DFT results

## dangling-bond center on nitrogen bonded to two silicon atoms in the interfacial region of SiO₂ on Si₃N₄, 5.1 Å deep in a-Si₃N₄, measured from interface 1
HISS results
remark: one site in one model; shallow levels aren't counted
lowest-formation-energy charge state with the Fermi level at the valence band edge of amorphous Si₃N₄: 0.00 e
stable charge q with the Fermi energy at the amorphous Si₃N₄ conduction-band edge: -3 e